crystal, space group, functional, volume [Å³ per atom]
monoclinic AlGaIn₈P₄Sb₆, #5, r2SCAN meta-GGA, 30